## BaSrCa₂O₂Te₂ (P3m1)
PBEsol results
bulk modulus: 42 GPa

## SrPdRuGe₂ (I4̄m2)
MACE-MPA-0 (machine-learned potential) results
bulk modulus: 73 GPa

## Ta₂GeC (P6₃/mmc)
PBEsol results
bulk modulus: 226 GPa

## Sc₂Ru₃Ga (Cmmm)
PET-MAD-S 1.6 (machine-learned potential) results
bulk modulus: 161 GPa

## ordered AlP₀.₈Sb₀.₂ (R3m)
PBEsol results
bulk modulus: 77 GPa

## Sn₂SiS₂Se₄ (P3m1)
PET-OMAD-S+D3(BJ) (machine-learned potential) results
bulk modulus: 46 GPa

## Cs2K2ZnSb2 (R-3m)
PBEsol results
bulk modulus: 12 GPa

## HfPdNiGa (F4̄3m)
PBEsol results
bulk modulus: 174 GPa

## Ti₈CO (Fm3̄m)
MACE-MPA-0 (machine-learned potential) results
bulk modulus: 148 GPa

## SrCaSn₃O₈ (Cm)
B3LYP results
bulk modulus: 110 GPa

## MgHfO3 (R3c)
PET-OMAD-S (machine-learned potential) results
bulk modulus: 163 GPa

## In₄P₂AsSb (P3m1)
PBEsol results
bulk modulus: 56 GPa

## SrHfNbVO₈ (Cm)
HSE12s+SOC results
bulk modulus: 58 GPa

## TaNbMoPd (F4̄3m)
PBEsol results
bulk modulus: 226 GPa

## Si₅C₃Ge₂ (I4̄m2)
r2SCAN results
bulk modulus: 145 GPa

## Rb₂PdO₂ (Immm)
PET-OMAD-S (machine-learned potential) results
bulk modulus: 57 GPa

## K2AcLaO4 (P2/m)
MACE-MPA-0 (machine-learned potential) results
bulk modulus: 58 GPa

## NiLi₇ (Fm3̄m)
PBEsol results
bulk modulus: 22 GPa

## Pb₄CdSe₅ (R3̄m)
GFN1-xTB (tight binding) results
bulk modulus: 73 GPa

## PoAl₂S₄ (I4/m)
PBEsol results
bulk modulus: 22 GPa

## MgCdMn₄Te₆ (P3m1)
SevenNet-0 (machine-learned potential) results
remark: not the ground state
bulk modulus: 36 GPa

## MgBeSe₂ (Cm)
PET-OMat-S (machine-learned potential) results
bulk modulus: 56 GPa

## CaIn₂As₂ (R3̄m)
PBEsol results
bulk modulus: 51 GPa

## TiTa₂W₃ (P4/mmm)
PBEsol results
bulk modulus: 240 GPa

## RbClF (I4/mmm)
PBEsol results
bulk modulus: 22 GPa

## MgBeHg2Te4 (I-42m)
PET-OMat-S (machine-learned potential) results
bulk modulus: 39 GPa

## cotunnite-type PbBr2 (Pnma)
PBEsol results
bulk modulus: 23 GPa

## RbGeH₂ (C2)
MACE-MPA-0 (machine-learned potential) results
bulk modulus: 11 GPa

## Eu₂Rh₄AsP₃ (Amm2)
r2SCAN results
bulk modulus: 129 GPa

## Fe₆SbSi (P4/mmm)
PBEsol results
bulk modulus: 209 GPa

## La3Ge (Pm-3m)
AM05 results
bulk modulus: 50 GPa

## Mn3Si4 (I4/mmm)
HSE06 results
bulk modulus: 252 GPa